crystal, space group, case, method, ¹³C isotropic hyperfine parameter a_iso [MHz], axial component b of the carbon-13 hyperfine tensor (A∥ = a + 2b) [MHz], Voronoi atomic spin population ρ [electrons]
4H-SiC, P63mc, "B on Si's site next to interstitial H, 4H polytype, charge -1, spin 1/2, on the hexagonal site of Si, about C3v symmetry, nucleus: C with 4 Si at 1.88 to 1.91 Å, 4.33 Å from the atom with the most spin, mean of 3 alike", PBEsol on HSE06 geometries, 28.8, 1.28, 0.017